HSE06 ΔSCF on r2SCAN+rVV10 geometries gives a surface Hf atom (bonded to 4 O, 2 F and H; 1.1 Å below the adsorbate-free surface's top heavy atom) beside intact adsorbed Si2H6 on fluorinated monoclinic HfO2(001), with 7.6 bridging F per nm² (coverage 0.95 per nm²) (remark: its lab check passed, but had no case like this; one of several forms of this termination; the surface is metastable, as it has a lower form; less sure for a transition metal in a compound) a core-level Hf 4f7/2 binding-energy shift (relative to the substrate's own line) of 0.10 eV.